DFT results

At the r2SCAN on r2SCAN+rVV10 geometries level, a surface O atom (bonded to 2 Zr, and to C of the adsorbate; 0.1 Å above the adsorbate-free surface's top heavy atom) beside intact adsorbed hexafluorobutadiene on bare monoclinic ZrO2(-111) (coverage 0.75 per nm²) (remark: at best metastable, as a reacted form is lower) shows a ground-state partial charge on O from Bader analysis of -1.30 e and a q_Bader(O) with the core hole (hole charge included) of -0.76 e.

According to r2SCAN on r2SCAN+rVV10 geometries, a surface O atom (bonded to Ga, and to Hf of the adsorbate; 0.1 Å below the adsorbate-free surface's top heavy atom) beside reacted HfCp(NMe2)3 (turned into C11H25HfN3 (with H2 from the slab, on O)) on hydroxylated β-Ga2O3(010) (5.8 terminal OH/nm², 5.8 bridging OH/nm²) (coverage 0.73 per nm²) (remark: other products may be lower) has a ground-state partial charge on O from Bader analysis of -1.26 e and a q_Bader(O) with the core hole (hole charge included) of -0.76 e.

At the r2SCAN meta-GGA level, the (C_O + Sr_Hf) complex in HfO4Zr [Pc, monoclinic] (polar orthorhombic phase, Hf and Zr in alternate (001) planes, charge 0, on the O site with 2 Zr at 2.04 to 2.16 Å and 1 Hf at 2.13 Å) shows an O Bader charge (one atom, 2.3 Å from the defect center) of -1.22 e, a Zr Bader charge (one atom, 2.4 Å from the defect center) of 2.44 e, a Zr Bader charge (one atom, 2.5 Å from the defect center) of 2.55 e, an O Bader charge (one atom, 2.5 Å from the defect center) of -1.33 e, an O Bader charge (one atom, 2.6 Å from the defect center) of -1.36 e and an O Bader charge (one atom, 2.7 Å from the defect center) of -1.31 e.

At the r2SCAN meta-GGA level, the (Cl_C + O_i) complex in 4H-CSi [P6_3mc, hexagonal] (4H polytype, charge +3, on the C site with 4 Si at 1.88 to 1.90 Å, atom: O with 1 C at 1.43 Å and 1 Si at 1.62 Å, part of the defect) shows a ground-state q_Bader(O) of -1.40 e.

According to r2SCAN meta-GGA, the (Al_Si + O_N) complex in sinoite (N2OSi2) (charge 0, atom: O with 2 Si at 1.72 to 1.73 Å and 1 Al at 1.88 Å, part of the defect) has a ground-state q_Bader(O) of -1.68 e and a Bader charge difference Δq of O (defective minus pristine crystal) of -0.04 e.

At the r2SCAN meta-GGA level, Ca on Al's site next to Hf on Al's site in α-Al2O3 [R-3c] (charge -2, atom: O with 2 Al at 1.82 Å, 1 Ca at 2.08 Å and 1 Hf at 2.09 Å, 2.1 Å from the defect) shows a ground-state q_Bader(O) of -1.53 e and a Bader charge difference Δq of O (defective minus pristine crystal) of 0.14 e.

At the r2SCAN on r2SCAN+rVV10 geometries level, an O atom (in C7H12HfNO; bonded to H and Hf, and to Hf of the surface) of the adsorbed product of the step O-Hf(C5H5)(NMe2)2* + H2O → O-Hf(C5H5)(NMe2)(OH)* + HNMe2 (earlier: HfCp(NMe2)3 binds at O-H and loses NMe2 as HNMe2) on amorphous HfO2 bearing 6.7 OH groups per square nanometer (coverage 0.84 per nm²) (remark: one small patch, and a learned potential made the glass; the product may have lower forms) shows a ground-state partial charge on O from Bader analysis of -1.29 e, a q_Bader(O) with the core hole (hole charge included) of -0.98 e and a screening electrons gained by the adsorbate with the core hole (Bader count, which overstates charge transfer) of 0.19.

At the r2SCAN on r2SCAN+rVV10 geometries level, a surface O atom (bonded to 3 Zn, and to Ti of the adsorbate; level with the adsorbate-free surface's top heavy atom; one of 2 alike) beside the adsorbed product of the step Ti(OiPr)4 → Ti(OiPr)3* + OiPr* on clean wurtzite ZnO(10-10) (coverage 0.75 per nm²) (remark: the product may have lower forms) shows a ground-state partial charge on O from Bader analysis of -1.24 e, a q_Bader(O) with the core hole (hole charge included) of -0.80 e and a peak-to-peak variation of the initial-state oxygen 1s shift among like atoms of 0.17 eV.

At the r2SCAN meta-GGA level, O trapped at a vacancy of V in hexagonal Si2V [P6_222, hexagonal] (O next to 3 Si) shows a Bader charge on O of -1.73 e and a V_Bader(O) of 10.8 Å³.

According to r2SCAN meta-GGA, Si on Y's site next to interstitial H in cubic Y2O3 [Ia-3] (charge +2, on the Y site with 6 O at 2.25 to 2.33 Å) has an O Bader charge (one atom, 3.7 Å from the defect center) of -1.59 e, an O Bader charge (one atom, 3.8 Å from the defect center) of -1.46 e, an O Bader charge (one atom, 3.9 Å from the defect center) of -1.45 e, an O Bader charge (one atom, 4.0 Å from the defect center) of -1.42 e, an Y Bader charge (one atom, 4.2 Å from the defect center) of 2.19 e and an Y Bader charge (one atom, 4.6 Å from the defect center) of 2.21 e.

At the r2SCAN on r2SCAN+rVV10 geometries level, an O atom (in AlClHO; bonded to H and Al; accepting an H bond from O) of the adsorbed product of the step O-AlMeCl* + H2O → O-AlCl(OH)* + CH4 (earlier: AlMe2Cl monomer binds at O-H and loses Me as CH4) on hydroxylated hexagonal La2O3(0001), with 10.0 OH per nm² (coverage 0.83 per nm²) (remark: one of several forms of this termination; the surface is metastable, as it has a lower form; the product may have lower forms; a little less sure, as it converged slowly) shows a q_Bader(O) with the core hole (hole charge included) of -0.84 e and a screening electrons gained by the adsorbate with the core hole (Bader count, which overstates charge transfer) of 0.12.